Calculations on Ba2ScIrO6 [Fm-3m, cubic] with r2SCAN meta-GGA (remark: without LO-TO splitting) yield a highest optical phonon frequency at Γ of 762 cm-1.

With r2SCAN meta-GGA, we obtain for HgIr2S4 [Fd-3m, cubic] (at T = 600 K) a third-order force as a percentage of the second-order force for classical thermal displacements of 18, a four-phonon scattering as a percentage of all scattering of heat-carrying phonons of 16 and a wave-like tunneling share of κL in percent of 8.

With r2SCAN meta-GGA, we obtain for Sr2SnO2Se2 [C2/m, monoclinic] (remark: without LO-TO splitting) a highest optical phonon frequency at Γ of 582 cm-1.

Calculations on AgCrTeO6 [Cc, monoclinic] with r²SCAN and HSE06 yield an elastic constant C44 of 28.2 GPa, an elastic constant C55 of 26.5 GPa, an elastic constant C66 of 48.7 GPa, an elastic constant C15 of 9.9 GPa, an elastic constant C25 of 1.2 GPa and an elastic constant C35 of 9.5 GPa.